Calculated properties

trigonal GaAlAs$_2$ (P3m1), neutral Al-site vacancy (site 1 of 2), +2.4% biaxial strain in the (0001) plane, 32-atom supercell; DFT-HSE06; calculated widest DOS gap near the Fermi level E$_F$ 0.768 eV; calculated gap between the highest occupied and lowest unoccupied levels 0.000 eV
monoclinic Mn$_2$Fe$_2$Co (C2/m); DFT-r2SCAN; net spin moment 1.96 Bohr magnetons per atom
orthorhombic ZrTiGe$_2$Si$_2$ (F222); DFT-PBEsol; density of states N(E) averaged over approximately E$_F$ ± 0.4 eV 0.348 states/eV per atom; formation energy referenced to the F222 phases of TiGeSi and ZrGeSi 27.85 meV/atom
tetragonal Ti$_2$AgCu (P4mm), Sc dopant on a Ti site (next to 2 Ag, 4 Cu and 8 Ti), 1/16 substitution; SevenNet-l3i5 (machine-learned potential); substitution energy E$_{sub}$ 0.14 eV
trigonal CdHgTe$_2$ (11$\bar{2}$0) surface (P3m1), film 6.9 angstroms in thickness; DFT-PBEsol; electron affinity χ 3.88 eV
monoclinic CdSnCl$_4$ (C2/m), nanosheet, 2L; HSE06@PBE; electron affinity χ 3.50 eV
trigonal GaSb (P3m1), Si dopant on a Ga site, 1/18 substitution; DFT-r2SCAN; lattice parameter a 4.346 Å; lattice constant c 7.102 Å; average distance from the impurity site to the 4 nearest atoms 2.638 Å; relative change in volume per atom 0.697 %
orthorhombic Hg$_2$Zn$_3$S$_4$Se (010) surface (Imm2), film 5.9 angstroms in thickness; DFT-HSE06; electron affinity χ 3.83 eV
Ga2AlPAs2 (P3m1), (11-20) surface, 4.0 Å film; PBE+D3(BJ); ionization potential 5.46 eV
Hf3ZrO8 (Pmm2), Bi substituting for Hf (site 1 of 2), 1 in 6; DFT-r2SCAN (remark: doubtful: it includes the strain energy of another functional's geometry); substitution energy E$_{sub}$ 8.91 eV
TiVO4 (Cmmm), neutral H interstitial, 24-atom cell, from the pure elements; DFT-PBEsol; formation energy -0.11 eV
BiSb$_3$Te$_6$, P dopant on a Te site (site 1 of 6) in a sheet, 1/12 substitution; DFT-PBE (remark: doubtful); net spin magnetization integrated over the cell 0.167 μ_B; largest local spin magnetic moment μ$_{spin}$ 0.009 μ_B